First-principles data

## amorphous SiO2 with 2.1 OSiMe3 and 2.1 OH per nm², recoil ejection of H from the surface, single trajectory, topmost H bonded to 1 surface C atom and given 4.964 eV of kinetic energy along the outward normal, 1.45 nm² supercell, T = 0 K
r²SCAN molecular dynamics results
remark: a learned potential made the glass
elevation of H relative to its starting height at an elapsed time of 1.86 fs: 0.53 Å
elevation of H relative to its starting height at an elapsed time of 4.44 fs: 1.04 Å
elevation of H relative to its starting height at an elapsed time of 8.74 fs: 1.51 Å
elevation of H relative to its starting height at an elapsed time of 20 fs: 2.02 Å
elevation of H relative to its starting height at an elapsed time of 42.08 fs: 2.53 Å